ZrPtSe2Te2 in P-3m1, trigonal, Cr dopant on a Pt site (Cr_Pt), 1 out of 4
functional: HSE03
net spin moment of the cell: 2.438 μB
largest spin moment on one atom: 3.236 μB

Ba2OsInO6 in Fm-3m, Rb substituting for Ba, 1 in 6
functional: DFT-r2SCAN
remark: not the ground state
net spin moment of the cell: 8 μB
largest spin moment on one atom: 1.477 μB

LiIO3 in P3, trigonal, Co dopant on a Li site (Co_Li), 1 out of 6
functional: DFT-r2SCAN
net spin moment of the cell: 2.001 μB
largest spin moment on one atom: 1.960 μB

CsRbAgSb in P21/m, neutral Sb vacancy, 32-atom cell
functional: PBEsol+D3(BJ)
remark: doubtful
net spin moment of the cell: 0.243 μB
largest spin moment on one atom: 0.006 μB

AgZn2AlO4 in I-42m, tetragonal, N dopant on an O site (N_O), 1 out of 20
functional: DFT-r2SCAN
net spin moment of the cell: 1 μB
largest spin moment on one atom: 0.396 μB

KYRuH6 in F-43m, neutral Y vacancy, 72-atom cell
functional: DFT-r2SCAN
net spin moment of the cell: 3 μB
largest spin moment on one atom: 0.366 μB

Na2TlBiI6 in R3, rhombohedral, neutral vacancy on the I sublattice (V_I) (site 2 of 2), calculated in a cell of 30 atoms
functional: DFT-PBEsol
net spin moment of the cell: 1 μB
largest spin moment on one atom: 0.416 μB

Na2SnF6 in P-31m, neutral F vacancy, 27-atom cell
functional: DFT-r2SCAN
net spin moment of the cell: 1 μB
largest spin moment on one atom: 0.152 μB

RbAlS2 in Ama2, orthorhombic, P dopant on a S site (P_S) (5-fold site), 1 out of 16
functional: PBEsol+D3(BJ)
net spin moment of the cell: 1 μB
largest spin moment on one atom: 0.656 μB

NaSrGaF6 in P312, trigonal, O dopant on a F site (O_F), doped with 16.7% oxygen
functional: AM05
net spin moment of the cell: 1 μB
largest spin moment on one atom: 0.774 μB

SrGa4O7 in C2/c, monoclinic, Hg dopant on a Ga site (Hg_Ga) (site 1 of 2), 1 out of 8
functional: DFT-r2SCAN
net spin moment of the cell: 1 μB
largest spin moment on one atom: 0.212 μB

post-titanite CaGe2O5, Fe dopant on a Ge site (Fe_Ge) (6-fold site), 1 out of 8
functional: r²SCAN+rVV10
net spin moment of the cell: 4 μB
largest spin moment on one atom: 3.350 μB

SrGe2O5 in C2/c, monoclinic, Ga dopant on a Ge site (Ga_Ge) (6-fold site), 1 out of 8
functional: AM05
net spin moment of the cell: 1 μB
largest spin moment on one atom: 0.227 μB

W2MoS4Te2, neutral Mo on the Te site (Mo_Te) (next to 1 Mo and 2 W) in a sheet, calculated in a cell of 27 atoms
functional: DFT-r2SCAN
net spin moment of the cell: 2 μB
largest spin moment on one atom: 1.834 μB

Ba2OFAt in C2/m, Na substituting for Ba (5-fold site), 1 in 12
functional: DFT-PBEsol
net spin moment of the cell: 0.999 μB
largest spin moment on one atom: 0.285 μB

MgCdZn3O5 in Cm, neutral Zn vacancy (site 2 of 3), 30-atom cell
functional: SCAN
net spin moment of the cell: 2 μB
largest spin moment on one atom: 0.281 μB

RbKCaH4 in I4mm, tetragonal, neutral vacancy on the K sublattice (V_K), calculated in a cell of 35 atoms
functional: AM05
net spin moment of the cell: 1 μB
largest spin moment on one atom: 0.173 μB

Co4NiCu in P-6, hexagonal, Pd dopant on a Cu site (Pd_Cu), 1 out of 6
functional: AM05
remark: doubtful
net spin moment of the cell: 42.95 μB

CaNiPt3O8 in R-3m, rhombohedral, neutral Ca on the Pt site (Ca_Pt), calculated in a cell of 26 atoms
functional: DFT-PBEsol
remark: doubtful: the moment doesn't fit the electron count, so bands are partly filled on this k-mesh
net spin moment of the cell: 3.753 μB
largest spin moment on one atom: 1.578 μB

LiYS2 in I41/amd, tetragonal, neutral Y on the Li site (Y_Li), calculated in a cell of 32 atoms
functional: r²SCAN+rVV10
remark: doubtful: the moment doesn't fit the electron count, so bands are partly filled on this k-mesh
net spin moment of the cell: 1.037 μB
largest spin moment on one atom: 0.109 μB

KCu2NbSe4 in Pm, monoclinic, Cd dopant on a Cu site (Cd_Cu) (site 2 of 2), 1 out of 8
functional: DFT-PBEsol
remark: doubtful
net spin moment of the cell: 0.498 μB
largest spin moment on one atom: 0.114 μB

Fr2AsP2 in Fmmm, orthorhombic, neutral vacancy on the Fr sublattice (V_Fr) (8-fold site), calculated in a cell of 30 atoms
functional: vdW-DF2
remark: doubtful: the moment doesn't fit the electron count, so bands are partly filled on this k-mesh
net spin moment of the cell: 0.548 μB
largest spin moment on one atom: 0.026 μB

alpha-V2O5 in Pmmn, Ru substituting for V, 1 in 8
functional: r²SCAN+D3(BJ)
net spin moment of the cell: 1 μB
largest spin moment on one atom: 0.408 μB

CdZnI4 in P-4m2, Ga substituting for Zn, 1 in 4
functional: DSH
remark: doubtful
net spin moment of the cell: 0.500 μB
largest spin moment on one atom: 0.157 μB

AcGaF6 in R-3m, rhombohedral, neutral vacancy on the F sublattice (V_F), calculated in a cell of 24 atoms
functional: DFT (LDA)
net spin moment of the cell: 1 μB
largest spin moment on one atom: 0.327 μB

CsSrF3 in P4/mbm, neutral F vacancy (2-fold site), 30-atom cell
functional: DFT-PBEsol
net spin moment of the cell: 1 μB
largest spin moment on one atom: 0.026 μB

hexagonal diamond Si in P63/mmc, hexagonal, substitutional Li impurity (Li_Si), 1 out of 48
functional: HSEsol
remark: doubtful
net spin moment of the cell: 1 μB

ordered Sc0.25Ga0.25Al0.5N in Cmmm, orthorhombic, neutral vacancy on the Sc sublattice (V_Sc), calculated in a cell of 32 atoms
functional: DFT-PBEsol
remark: doubtful
net spin moment of the cell: 0.489 μB
largest spin moment on one atom: 0.053 μB

AgBC4N4 in P-43m, cubic, Co dopant on an Ag site (Co_Ag), 1 out of 4
functional: N12
net spin moment of the cell: 1.999 μB
largest spin moment on one atom: 1.831 μB

La3SO3 in R-3, neutral Cu interstitial, 28-atom cell
functional: OFR2
remark: doubtful
net spin moment of the cell: 0.125 μB
largest spin moment on one atom: 0.008 μB

NaSrRu2O6 in Pmc21, orthorhombic, neutral vacancy on the Sr sublattice (V_Sr), calculated in a cell of 40 atoms
functional: HSE12
remark: doubtful
net spin moment of the cell: 22 μB

AgAlS2 in P3m1, trigonal, Fe dopant on an Ag site (Fe_Ag), 1 out of 9
functional: DFT-PBEsol
net spin moment of the cell: 3 μB
largest spin moment on one atom: 2.661 μB